First-principles data

We ran r²SCAN on a substitutional C atom in Si (net charge 0 e) (remark: such values missed their lab check; one k-point can split like atoms by about 0.3 eV; the frozen core may make Si's shifts 10 to 20% too large) and found that its initial-state Si 2p BE shift vs. the perfect crystal (avg. of 4 atoms, 2.0 Å from defect center) is 0.63 eV, its initial-state Si 2p BE shift vs. the perfect crystal (avg. of 11 atoms, 3.7 Å from defect center) is 0.04 eV and its initial-state Si 2p BE shift vs. the perfect crystal (avg. of 4 atoms, 4.5 Å from defect center) is -0.05 eV.
We ran r²SCAN on O on C's site next to P on C's site in 4H-SiC (P63mc) (4H polytype, charge +1, on the C site with 4 Si at 1.89 Å) (remark: such values missed their lab check; the frozen core may make Si's shifts 10 to 20% too large) and found that its initial-state Si 2p core-level shift ΔE_B with respect to the perfect crystal for the atom at 1.8 Å from the defect centre is 0.36 eV, its initial-state Si 2p BE shift vs. the perfect crystal (avg. of 2 atoms, 2.3 Å from defect center) is 0.88 eV, its initial-state Si 2p BE shift vs. the perfect crystal (avg. of 2 atoms, 2.5 Å from defect center) is 0.42 eV, its initial-state Si 2p core-level shift ΔE_B with respect to the perfect crystal for the atom at 3.0 Å from the defect centre is 0.42 eV, its initial-state Si 2p core-level shift ΔE_B with respect to the perfect crystal for the atom at 3.3 Å from the defect centre is 0.40 eV and its initial-state Si 2p core-level shift ΔE_B with respect to the perfect crystal for the atom at 3.6 Å from the defect centre is 0.42 eV.
When a native Si interstitial in alpha-quartz SiO₂ (P3₂21) (net charge +4 e) is calculated with r²SCAN (remark: such values missed their lab check; an unsure alignment; the frozen core may make Si's shifts 10 to 20% too large), the initial-state Si 2p BE shift vs. the perfect crystal (avg. of 2 atoms, 2.3 Å from defect center) is 4.75 eV, the initial-state Si 2p core-level shift ΔE_B with respect to the perfect crystal for the atom at 3.2 Å from the defect centre is 2.78 eV, the initial-state Si 2p core-level shift ΔE_B with respect to the perfect crystal for the atom at 3.3 Å from the defect centre is 2.76 eV, the initial-state Si 2p core-level shift ΔE_B with respect to the perfect crystal for the atom at 4.4 Å from the defect centre is 3.45 eV, the silicon 2p initial-state core-level shift (CLS) in binding energy with respect to the pristine crystal, for the one atom with the lower value among 2 inequivalent types 4.9 Å from the center of the defect is 4.37 eV and the initial-state ΔE_B(Si 2p) w.r.t. perfect crystal (one atom at r = 4.9 Å from defect center, higher-valued of 2 site types at this r) is 4.52 eV.
When Ge on Si's site next to a vacancy of N in β-Si3N4 (P63/m) (charge +1, on the N site with 3 Si at 1.73 to 1.74 Å) is calculated with r²SCAN (remark: such values missed their lab check; the frozen core may make Si's shifts 10 to 20% too large), the initial-state Si 2p core-level shift ΔE_B with respect to the perfect crystal for the atom at 2.1 Å from the defect centre is 0.78 eV, the silicon 2p initial-state core-level shift (CLS) in binding energy with respect to the pristine crystal, for the one atom with the lower value among 2 inequivalent types 3.1 Å from the center of the defect is 0.15 eV, the initial-state ΔE_B(Si 2p) w.r.t. perfect crystal (one atom at r = 3.1 Å from defect center, higher-valued of 2 site types at this r) is 1.04 eV, the initial-state Si 2p core-level shift ΔE_B with respect to the perfect crystal for the atom at 3.2 Å from the defect centre is 0.23 eV, the initial-state Si 2p core-level shift ΔE_B with respect to the perfect crystal for the atom at 3.6 Å from the defect centre is 0.20 eV and the initial-state Si 2p core-level shift ΔE_B with respect to the perfect crystal for the atom at 5.0 Å from the defect centre is 0.90 eV.